Calculations on a neutral O interstitial in graphite (C) in P63/mmc (36-atom cell) with DFT (PBEsol) (remark: doubtful) yield a net μ_spin per cell of 0.141 μB and a largest single-site spin moment (m_max) of 0.013 μB. With rev-vdW-DF2, we obtain for Sn substituting for Al in AgSb2AlTe5 in P3m1 (1 in 4) a substitution energy E_sub of 0.29 eV.